Computed values

r2SCAN+D3(BJ) run on Zr2I4BrCl (space group Pm), at 3 GPa finished: longest distance from I to its first shell of neighbours = 2.894 Å, change in volume = -13.96 %
HSE06+D3 run on KSbI₄ (space group C2/m, #12), (100) biaxial strain, ε = +1.5% finished: longest distance from I to its first shell of neighbours = 3.068 Å, strain normal to the (100) plane = -1.306 %
HSE06+D3 run on ScBr₂I (space group C2/m, #12), (001) biaxial strain, ε = -2.4% finished: longest distance from I to its first shell of neighbours = 2.863 Å, strain normal to the (001) plane = 1.203 %
HSE06+D3 run on ScOI (space group C2/m, #12), (100) biaxial strain, ε = -3% finished: longest distance from I to its first shell of neighbours = 4.351 Å, strain normal to the (100) plane = 1.481 %
DFT-r2SCAN run on HMnOI (space group Pmc2₁, #26), (010) biaxial strain, ε = -2% finished: longest distance from I to its first shell of neighbours = 3.010 Å, strain normal to the (010) plane = 1.438 %
DFT-HSE06 run on K2SI3Br3 (space group Fmm2), +2.4% biaxial strain in the (001) plane finished: longest distance from I to its first shell of neighbours = 2.704 Å
HSE06+D3 run on C₅H₃I₂N (space group Fmm2, #42), external pressure of 1 GPa finished: longest distance from I to its first shell of neighbours = 2.094 Å, change in volume = -9.393 %
HSE06+D3 run on C₁₃H₆F₃I₂N (space group P2₁2₁2₁, #19), external pressure of 6 GPa finished: longest distance from I to its first shell of neighbours = 2.075 Å, change in volume = -23.76 %
HSE06+D3 run on IF₅ (space group Cmc2₁, #36), external pressure of 4 GPa finished: longest distance from I to its first shell of neighbours = 1.929 Å, change in volume = -17.97 %
DFT-r2SCAN run on cadmium iodide CdI₃ (space group C2, #5), (100) biaxial strain, ε = +0.8% finished: longest distance from I to its first shell of neighbours = 2.938 Å, strain normal to the (100) plane = -0.101 %
r2SCAN+D3(BJ) run on I₂Br (space group C2, #5), -1% [100] uniaxial strain finished: longest distance from I to its first shell of neighbours = 2.882 Å